Calculated properties

SrLaAuGe (F-43m, No. 216), Ge-site Si (Si_Ge), site fraction 1/8
functional: r2SCAN
lattice parameter along the a axis: 7.581 Å
average bond length at the dopant site (8 nearest neighbors): 3.273 Å
relative change in volume per atom: -0.092 %

ZrTa2AlC2 (P6_3/mmc, No. 194), Zr-site Hf (Hf_Zr), site fraction 1/8
functional: r2SCAN
lattice parameter along the a axis: 3.162 Å
cell parameter along the c axis: 19.26 Å
average bond length at the dopant site (6 nearest neighbors): 2.315 Å
relative change in volume per atom: -0.202 %

A15 V3Pd, vanadium-site Ir (Ir_V), site fraction 1/24
functional: r2SCAN
lattice parameter along the a axis: 4.781 Å
average bond length at the dopant site (14 nearest neighbors): 2.783 Å
relative change in volume per atom: 0.037 %

In2Al6As6BiSb (Cm, No. 8)
functional: r2SCAN
lattice parameter along the a axis: 28.53 Å
lattice constant b: 4.182 Å
cell parameter along the c axis: 7.236 Å
calculated density: 4.659 g/cc
mean NN distance: 2.517 Å
interaxial angle β in the conventional cell: 104.7 degrees

rock-salt GaTe (Fm-3m, No. 225), Ga-site In (In_Ga), site fraction 1/27
functional: r2SCAN
lattice parameter along the a axis: 5.883 Å
average bond length at the dopant site (6 nearest neighbors): 2.999 Å
relative change in volume per atom: 0.747 %

La2Ru3Co (R-3m, No. 166), La-site Y (Y_La), site fraction 1/8
functional: r2SCAN
lattice parameter along the a axis: 5.380 Å
cell parameter along the c axis: 13.11 Å
average bond length at the dopant site (16 nearest neighbors): 3.151 Å
relative change in volume per atom: -0.813 %

Sc2Co2Zn, (100) film, about 10 Å thick (on the ordered crystal's own axes)
functional: PBEsol
lattice parameter along the a axis: 5.166 Å
lattice constant b: 7.424 Å
mean NN distance: 2.409 Å
thickness excluding van der Waals radii: 7.866 Å

ZrAuIn (F-43m)
functional: r2SCAN
lattice parameter along the a axis: 6.468 Å
calculated density: 9.895 g/cc
mean NN distance: 2.801 Å
smallest interatomic separation: 2.801 Å

ZrPd2Ag (P4/mmm, No. 123)
functional: r2SCAN
lattice parameter along the a axis: 3.446 Å
cell parameter along the c axis: 5.790 Å
calculated density: 9.947 g/cc
mean NN distance: 2.834 Å
smallest interatomic separation: 2.833 Å

Ta2IrGa3 (P63/mmc), Zr substituting for Ta, 1 in 12
functional: r2SCAN
lattice parameter along the a axis: 5.116 Å
cell parameter along the c axis: 8.093 Å
average bond length at the dopant site (16 nearest neighbors): 3.019 Å
relative change in volume per atom: 0.785 %

Ag2ZnSiO4 (Pc), Re substituting for Zn, 1 in 4
functional: HSE06
lattice parameter along the a axis: 5.379 Å
lattice constant b: 5.493 Å
cell parameter along the c axis: 8.798 Å
average bond length at the dopant site (4 nearest neighbors): 1.991 Å
relative change in volume per atom: 0.395 %

ordered W0.5Mo0.5Ge0.25Si1.75 (P4mm, No. 99)
functional: r2SCAN
lattice parameter along the a axis: 3.222 Å
cell parameter along the c axis: 15.72 Å